## NiAsP [Pmn2_1]
GGA-PBE results
E_form: -0.32 eV/atom

## orthorhombic Ni2Ge, spin polarization neglected
r²SCAN results
density: 9.10 g/cm^3
cohesive energy: 4.65 eV/atom
density of states at the Fermi level: 0.507 per eV per atom

## ZrP2S6 [P42/m]
r²SCAN results
bulk elastic modulus: 25 GPa

## BaSn2Cl6 (barium tin chloride) [C2/m]
HSE06 results
calculated smallest valence-to-conduction band separation at the same k-point: 3.88 eV
calculated fundamental gap including spin–orbit effects: 3.82 eV

## KBi2 intermetallic [Fd-3m]
r²SCAN results
E_form: -0.35 eV/atom

## LaMn3Rh4O12 (lanthanum manganese rhodium oxide) [Im-3]
GGA-PBE results
site magnetic moment (max.): 3.13 μ_B
magnetisation μ_0M: 0.00 T
FM stabilisation energy against the most favourable competing order: -24 meV per magnetic atom

## Rb2AgF [R-3m]
r²SCAN results
density: 3.91 g/cm^3
ΔE vs. competing phases: 171 meV atom⁻¹
cohesive energy: 2.58 eV/atom

## TaIrB [Pnma]
GGA-PBE results
E_form: -0.57 eV/atom

## CrNi4Cu2Al intermetallic [I4/mmm]
GGA-PBE results
density: 7.86 g/cm^3
ΔE vs. competing phases: 78 meV atom⁻¹
cohesive energy: 4.35 eV/atom
density of states at the Fermi level: 0.62 per eV per atom

## Li13Cr5O18 (lithium chromium oxide) [C2/c]
r²SCAN+U results
remark: the magnetic order is undecided
site magnetic moment (max.): 1.63 μ_B
magnetisation μ_0M: 0.27 T

## BiAgOCl2 [P2_1/m]
r²SCAN+rVV10 results
E_form: -1.16 eV/atom

## Li2FeCrO4 (lithium iron chromium oxide) [R-3m]
r²SCAN+U results
net spin moment: 0.00 Bohr magnetons per atom

## Eu4H2O3 [P-3m1]
GGA-PBE results
net spin moment: 3.11 Bohr magnetons per atom

## Na2PaF7 (sodium protactinium fluoride) [C2/c]
HSE06 results
calculated E_g: 6.45 eV

## Sr4Lu6O13 (strontium lutetium oxide) [P2_1/m]
r²SCANh results
net spin moment: 0.00 Bohr magnetons per atom

## RbInMo2O8 (rubidium indium molybdenum oxide) [P-3m1]
HSE06 results
calculated smallest valence-to-conduction band separation at the same k-point: 5.85 eV
density: 3.72 g/cm^3
ΔE vs. competing phases: -52 meV atom⁻¹